DFT results

crystal	space group	case	method	result
K2MgZrS4	P2/m	-	r²SCAN	formation energy -1.72 eV per atom
TiS2	R3m	sheet, 3 layers	rev-vdW-DF2	cleavage energy 0.38 J/m²